compound & space group & observed & method & B_0 [GPa] \\
\hline
SiO2 & #3 & SiO2 (amorphous, fused silica): bulk modulus 37 GPa (approximate value) & r²SCAN+rVV10 & 28 \\
TaNaO2 & #194 & - & DFT-r2SCAN & 172 \\